monoclinic HfO2 (space group P21/c), interstitial H next to interstitial H, in its lowest form at each charge by HSE (remark: the pair may not be bound; it may have changed its form; not checked against measurements) → transition level above the valence band top at +2% biaxial strain in the (001) plane (+2/0) 3.470 eV
4H-carborundum (space group P6$_3$mc, no. 186), vacancy-P pair (VC–PSi), in its lowest form at each charge by HSE (remark: its two charges lie on unlike sites or axes; it may have changed its form; a charge isn't stable at this strain; not checked against measurements) → transition level above the valence band top at +2% biaxial strain in the (001) plane (0/-1) 1.748 eV